Simulation summary

1. clean Mo(110) surface, surface Mo atom (bonded to 10 Mo, and to N of the adsorbate; 0.1 Å above the adsorbate-free surface's top heavy atom) beside intact adsorbed NF3, adsorbate coverage of 0.89 per nm²: r²SCAN+rVV10 (remark: at best metastable, as a reacted form is lower) smallest bond length d(Mo–Mo) 2.72 Å, Mo-Mo bond length (max) 3.16 Å, length of the Mo-N bond to the adsorbed species 2.29 Å
2. β-Si$_3$N$_4$, O on the N site (O$_{N}$), charge -2, spin 1/2, on the N site with 3 Si at a mean 1.74 Å, about C1 symmetry, nucleus: N with 3 Si at 1.71 to 1.82 Å, 4.45 Å from the atom with the most spin: HSE06 (remark: this charge is never the stable one) ¹⁴N isotropic hyperfine coupling constant 25.4 MHz, axial part b of the ¹⁴N hyperfine interaction (A∥ = a$_{iso}$ + 2b) 2.11 MHz, ¹⁴N nuclear quadrupole coupling constant -2.07 MHz, quadrupole asymmetry parameter 0.05, integrated spin magnetization in the atom's Voronoi volume 0.048 electrons, s-orbital spin population in the atom's PAW sphere 0.008 electrons
3. wurtzite AlN (P6$_3$mc, hexagonal), As on the N site (As$_{N}$), q = +1, 1 unpaired spin: r2SCAN smallest eigenvalue of the on-site force-constant matrix of As 13.5 eV/Å², intermediate principal value of the onsite force-constant tensor Φ$_{ii}$ of the arsenic atom 20.0 eV/Å², on-site IFC of As (stiffest axis) 20.0 eV/Å²
4. tellurobismuthite (Bi$_2$Te$_3$), C on the Bi site (C$_{Bi}$): r²SCAN+rVV10 with HSE06 band edges (remark: this method missed its lab check) most positive stable charge state 0.00 e, lowest stable charge state -1 e
5. non-crystalline Y$_2$O$_3$, reaction Y-O + HF → Y-F + H-O of one molecule with one Y-O bond, one typical site: 2.25 Å bond, attacked Y with 6 O neighbors, leaving O with 4 Y neighbors, angles to the bond 97°, 100° and 149°: r²SCAN+rVV10 (remark: a learned potential made the glass; other bonds change too; the molecule falls apart with no barrier; the attacked bond doesn't fully break) change in zero-point energy on reaction (from the free molecule and the empty glass) 0.11 eV
6. bare CoSi2(111), ending in a Si-Co-Si trilayer, N atom (in C2H8NSi; bonded to 2 C and Si, and to Si of the surface) of reacted SiH3(NMe2) (split into C2H8NSi (on Co and Si) and H (on Co and Si)), coverage 0.91 per nm²: r²SCAN ΔSCF on r²SCAN+rVV10 geometries (remark: its lab check passed, but had no case like this; other products may be lower) E$_B$(N 1s) (E$_F$ = 0, calibrated to one experimental line) 399.32 eV
7. amorphous In-Ga-Zn-O (In:Ga:Zn = 5:1:3), 11 non-hydroxyl O atoms (those within 4 Å of the defect) at interstitial H (charge -1; as a hydroxyl; nearest metals Zn at 2.3 Å, Zn at 2.6 Å, Zn at 2.6 Å, In at 2.7 Å and Ga at 3.0 Å): r2SCAN (remark: not checked against measurements; a learned potential made the glass; it may ionize in a larger cell; metals trap two of the electrons, and in HSE06 such forms are almost never as stable as charge +1; without the cell's charged background, about 0.2 eV higher per unit of positive charge) initial-state contribution to the mean oxygen 1s binding-energy shift from the same atoms in the absence of the defect 0.02 eV
8. cubic SrTiO$_3$ (Pm-3m, cubic), P interstitial (P$_{i}$): HSE06 (remark: this charge state isn't settled) P–O nearest-neighbour bond length for charge +5 1.52 Å, P–O nearest-neighbour bond length for charge +3 1.61 Å, P–O nearest-neighbour bond length for charge -1 1.68 Å
9. interstitial H in amorphous In2O3: HISS (remark: a learned potential made the glass; leaves out levels buried in the valence band) standard deviation across sites of the occupied Kohn–Sham hydrogen level, in the -1 charge state 0.17 eV
10. a-InGaO (In:Ga = 1:1), O atom (bonded to 2 In and 1 Ga; 3.21 Å from the defect) at an O vacancy holding one H (charge +1; as H on metal; the missing O was bonded to 3 In; nearest metals In at 2.0 Å, In at 2.2 Å, In at 2.5 Å, Ga at 3.4 Å and In at 3.4 Å): r2SCAN (remark: such values missed their lab check; a learned potential made the glass) NQCC C_Q for ¹⁷O 3.44 MHz, η (EFG) 0.74
11. amorphous Ga$_2$O$_3$ (a-Ga$_2$O$_3$), Ga atom (neighbours O at 1.84, 1.92 and 1.97 Å; H at 1.52 Å; nearest metal Ga at 2.89 Å; 1.52 Å from the defect) at interstitial H (charge -1; as H on metal; nearest metals Ga at 1.5 Å, Ga at 2.3 Å, Ga at 3.0 Å, Ga at 3.4 Å and Ga at 3.5 Å): r2SCAN (remark: such values missed their lab check; a learned potential made the glass; usually not the lowest form at this charge; includes a lasting rearrangement of the glass; the sign means little, as η is near 1) C_Q (e²qQ/h) of ⁷¹Ga -29.5 MHz, η (EFG) 0.98
12. amorphous SiO$_2$ surface carrying 4.1 × 10¹⁴ OH/cm², band of the torsion of CH3 bonded to C (mixed with the skeletal bend at Hf bonded to three N and O; 2 modes per cell) at the reacting site after the step O-H* + Hf(NEtMe)4 → O-Hf(NEtMe)3* + HNEtMe, 1.5 nm² surface cell: rev-vdW-DF2 (remark: such values missed their lab check in r2SCAN+rVV10; one small patch, and a learned potential made the glass; the product may have lower forms; less sure, as it couples to atoms that were held) intensity-weighted harmonic frequency ΣI_iω_i/ΣI_i 303 cm⁻¹